Calculated properties

Ca2ThS4 (space group Cmmm), -3% uniaxial strain along [001] by PBEsol -> total (electronic + ionic) dielectric constant 11.8
TeBr3 (space group Cm) by HSE06+D3 -> min. Br–1NN distance 2.535 angstrom, longest Br–X distance (X = first-shell neighbor) 2.857 angstrom